Within HSE06 with spin-orbit coupling where it matters, averaged at 300 K, over all directions, CaLa2O4 (Cmce) is found to have a mean hole mass in HSE06 of 1.95 mₑ.
Within HSE06 with spin-orbit coupling where it matters, averaged at 300 K, over all directions, ZnBeTe2 (I-42d) is found to have a mean hole mass in HSE06 of 0.43 mₑ.
Tl2SnP2S6 (P-3m1) was studied in HSE06 with spin-orbit coupling where it matters, averaged at 300 K, where its mean hole mass in HSE06 equals 0.66 mₑ.
Within HSE06 with spin-orbit coupling where it matters, averaged at 300 K, over all directions, chalcopyrite CuBS2 is found to have a mean hole mass in HSE06 of 0.84 mₑ.
InGa3N4 (Cm) was studied in HSE06 with spin-orbit coupling where it matters, averaged at 300 K, over all directions, where its mean hole mass in HSE06 equals 1.07 mₑ.
MgCd2O3 (P-3m1) (carriers: holes) was studied in HSE06 with spin-orbit coupling where it matters, averaged at 300 K, over all directions, where its mean hole mass in HSE06 equals 1.13 mₑ.
half-Heusler ThPtSn was studied in HSE06 with spin-orbit coupling where it matters, averaged at 300 K, where its mean hole mass in HSE06 equals 0.49 mₑ.
Within HSE06 with spin-orbit coupling where it matters, averaged at 300 K, over all directions, InAlS3 (P6_1) is found to have a mean hole mass in HSE06 of 2.67 mₑ.
Within HSE06 with spin-orbit coupling where it matters, averaged at 300 K, over all directions, K4BeP2 (R-3m) is found to have a mean hole mass in HSE06 of 4.56 mₑ.
Bi3SbO7 (Cmcm) (carriers: both) was studied in HSE06 with spin-orbit coupling where it matters, averaged at 300 K, over all directions, where its mean hole mass in HSE06 equals 2.18 mₑ.
Within HSE06 with spin-orbit coupling where it matters, averaged at 300 K, over all directions, Hg2GeSe4 (I-4) (carriers: holes) is found to have a mean hole mass in HSE06 of 0.654 mₑ.
Within HSE06 with spin-orbit coupling where it matters, averaged at 300 K, over all directions, Ca2PtN2 (Immm) is found to have a mean hole mass in HSE06 of 0.72 mₑ.
Within HSE06 with spin-orbit coupling where it matters, averaged at 300 K, over all directions, Ag6SnWS8 (F-43m) is found to have a mean hole mass in HSE06 of 1.70 mₑ.
Na6Ge2S7 (C2/c) was studied in HSE06 with spin-orbit coupling where it matters, averaged at 300 K, over all directions, where its mean hole mass in HSE06 equals 5.68 mₑ.
Within HSE06 with spin-orbit coupling where it matters, averaged at 300 K, over all directions, defect chalcopyrite CdIn2Te4 (carriers: holes) is found to have a mean hole mass in HSE06 of 0.52 mₑ.
BiSbTeSe2 (R3m) was studied in HSE06 with spin-orbit coupling where it matters, averaged at 300 K, over all directions, where its mean hole mass in HSE06 equals 0.16 mₑ.